First-principles data

We ran r2SCAN on the (111) surface of TiW (Fd-3m) and found that its surface energy is 2.5 J/m2.

When the (101) surface of Hf3TiN2 (C2/m) is calculated with r2SCAN, the surface energy is 2.0 J/m2.

We ran r2SCAN on the (001) surface of CaMoO4 (C2/m) and found that its surface energy is 0.4 J/m2.

We ran r2SCAN on the (101) surface of Ca4In2N (I41/amd) and found that its surface energy is 0.8 J/m2.

When the (101) VBa3O5 surface (I4/mcm, #140) is calculated with r²SCAN+U+rVV10 (remark: may be polar), the surface energy is 0.9 J/m2.

We ran r²SCAN+rVV10 on the (010) surface of Ga3SbTe3 (Cm) and found that its surface energy is 0.5 J/m2.

We ran r2SCAN on the (11-20) PtAs surface (P63/mmc, #194) and found that its surface energy is 0.6 J/m2.

We ran r2SCAN on the (113) CoMnB surface (Fmmm, #69) and found that its surface energy is 2.3 J/m2.

We ran r2SCAN on the (102) HgAg2GeSe4 surface (I-42m, #121) and found that its surface energy is 0.3 J/m2.

When the (110) ZnSiAsP surface (Cc, #9) is calculated with r2SCAN, the surface energy is 1.0 J/m2.

When the (110) Ag16TlB15Se32 surface (I-4, #82) is calculated with r2SCAN, the surface energy is 0.2 J/m2.

When the (110) ZnCu2GeTe2S2 surface (Pmn21, #31) is calculated with r2SCAN, the surface energy is 0.2 J/m2.

We ran r2SCAN on the (111) surface of Zr2RhAu3 (P4mm) and found that its surface energy is 1.5 J/m2.

When the (01-12) MnZn8Mg18O27 surface (R-3m, #166) is calculated with r2SCAN, the surface energy is 1.0 J/m2.

When the (110) MgLi2F4 surface (P4122, #91) is calculated with r2SCAN, the surface energy is 0.6 J/m2.

When the (110) InKSe2 surface (I-42d, #122) is calculated with r²SCAN+rVV10, the surface energy is 0.5 J/m2.

When the (010) α-MoMnO4 surface is calculated with r2SCAN, the surface energy is 0.4 J/m2.

When the (110) GaLa3C surface (Pm-3m, #221) is calculated with r2SCAN (remark: perhaps lowered by a distortion), the surface energy is 0.7 J/m2.

When the (111) surface of Ag2TeO3 (P21/c) is calculated with r2SCAN, the surface energy is 0.4 J/m2.

We ran r2SCAN on the (10-10) surface of Pd2CuGa6 (P-3m1) and found that its surface energy is 1.1 J/m2.

When the (11-22) BiIn2Se surface (P-3m1, #164) is calculated with r²SCAN+rVV10, the surface energy is 0.4 J/m2.

We ran r²SCAN+rVV10 on the (10-1) PbSi23Se48 surface (C2, #5) and found that its surface energy is 0.1 J/m2.

When the (110) Ni4Co5 surface (I4/mmm, #139) is calculated with r2SCAN, the surface energy is 2.5 J/m2.

When the (211) In2Zr6N surface (Fm-3m, #225) is calculated with r2SCAN, the surface energy is 1.7 J/m2.